First-principles data

Calculations on Ta2CrWN4 in Pm, No. 6 with MS2 (remark: doubtful: it includes the strain energy of another functional's geometry) yield an energy of mixing from TaWN2 and TaCrN2 in the P-6m2 structure of -56.88 meV/atom.